DFT results

Within LAK with a full core hole on r²SCAN geometries, an O atom (neighbours Ga at 1.94 Å (which has 5 O), In at 2.08 Å (5 O), In at 2.20 Å (6 O), In at 2.24 Å (6 O)) in amorphous InGaZnO4 (cooled at 3 K/ps) (defect-free, quenched sample 4, 1 eV broadening, energy scale calibrated to ZnO's measured peak) (remark: such values missed their lab check; a learned potential made the glass) is found to have an O K-edge absorption threshold (taken at a cross-section of 0.25 Mb) of 532.01 eV, an O K-edge XAS centroid (528–548 eV) of 538.58 eV, an O K-edge NEXAFS peak position (1st of 2) of 534.3 eV and a photon energy of O K-edge absorption peak 2 of 2 of 540.2 eV.